Calculated properties

hydroxylated m-HfO2(-111) slab with 2.3 singly coordinated and 2.3 bridge-bonded OH groups per nm² of surface, surface Hf atom (bonded to 6 O, and to F of the adsorbate; 1.8 Å below the adsorbate-free surface's top heavy atom) beside intact adsorbed SF4, coverage 0.76 per nm²
functional: r²SCAN ΔSCF on r²SCAN+rVV10 geometries
remark: its lab check passed, but had no case like this; partly dissociated, with a bond stretched by over 18%; its calibration, in a metal, may not carry over; at best metastable, as a reacted form is lower; less sure for a transition metal in a compound
core-level Hf 4f7/2 binding energy (from the vacuum level of the adsorbate-free surface, calibrated to one measured line): 21.51 eV